Computed values

At the r2SCAN+rVV10 level, EtOH adsorbed on bare WC(0001), ending in W (not dissociated, surface concentration 1.14E14 cm-2) (remark: this method missed its lab check) shows an adsorption energy (negative if bound) of -1.07 eV.
According to HSE06 on r2SCAN geometries, an In atom (bonded to 5 O at 2.08 to 2.22 Å) in amorphous In-Ga-Zn oxide (In:Ga:Zn = 4:1:1) (defect-free, quenched sample 7) (remark: such values missed their lab check, which had only other elements; a learned potential made the glass) has a ¹¹⁵In quadrupole coupling C_Q (eQV_zz/h) of -173 MHz.
At the DD-r2SCAN level, a zirconium substitutional on silicon adjacent to lithium in an interstitial position (Zr_Si–Liᵢ) in alpha-quartz SiO₂ in P3₂21 (charge-state-specific ground-state geometry) (remark: not checked against measurements) shows a donor level (+1/0) above E_v of 7.75 eV, a linear pressure coefficient of ε(+1/0) − E_VBM of 134 meV/GPa and a rate of change with pressure of E_C − E_T for the (+1/0) level of -5 meV/GPa.
At the RPBE level, Cr at the Σ5 (310)[001] symmetric tilt grain boundary in fcc Cu (one solute atom per 0.81 nm²) (remark: the same calculation in r2SCAN missed its lab check) shows a min E_seg vs. substitutional solute in bulk Cu (E_seg < 0: segregation favored) of -0.46 eV.
At the HISS level, an O vacancy near the interface of amorphous Al2O3 on β-Ga2O3(-201) (1.0 Å into the amorphous Al2O3 from interface 2) (remark: one site in one model; shallow levels aren't counted; a lower structure may be missing) shows a stable charge across the gap of β-Ga2O3 of 2 e.
According to HSE06 on r2SCAN geometries, bulk AlSb (F-43m) in which C substitutes for 6.25% of the Sb (N_C = 1.1×10²¹ cm⁻³) (neutral dopants in a periodic supercell, lattice constants fixed at the undoped r2SCAN+rVV10 values, without SOC) (remark: not checked against measurements) has an Ω_cell × rms hole–dopant matrix element M_kk′ for k and k′ 0.72 Å⁻¹ apart at 0.22 eV from the band edge of 150 eV Å³.
According to rev-vdW-DF2, MgCp2 adsorbed on bare TiN(111), ending in Ti (coverage 1.08 per nm², reacted: split into MgC10H6 (on Ti) and 4 × H (on Ti), 1 Mg-C and 4 C-H bonds opened) (remark: the same calculation in r2SCAN+rVV10 missed its lab check; other products may be lower) has a reactive adsorption energy from the gas (negative if exothermic) of -8.79 eV.
According to HSE06, Pt on Ga's site in zinc-blende GaAs in F-43m (in its lowest form at each charge) (remark: the spin is unsure) has a ΔE_form at ε_vol = -1.5% (hydrostatic), q = +1, E_F at VBM of -7 meV, a ΔE_form at ε_vol = +1.5% (hydrostatic), q = +1, E_F at VBM of 7 meV, a formation energy relative to the unstrained crystal at -2% biaxial strain in the (001) plane, most stable orientation, defect charge +1, Fermi energy at the valence band edge of -207 meV, a formation energy relative to the unstrained crystal at +2% biaxial strain in the (001) plane, most stable orientation, defect charge +1, Fermi energy at the valence band edge of 22 meV and an E_form(ε = -1%) − E_form(ε = 0), uniaxial σ ∥ [110], q = +1, E_F = E_V, lowest-energy orientation of -7 meV.